Computed values

Within r²SCAN+rVV10, a Mn_Ti center in geikielite (MgTiO3) (sublattice concentration 1/14) is found to have a total magnetization of the cell of 3 μB and a maximum spin magnetic moment on a single atom of 2.599 μB.
Within HISS, the tetragonal Fr2HgF2Cl2(100) surface (I4/mmm, tetragonal) (5.0 Å slab) is found to have an ionisation energy of 7.22 eV.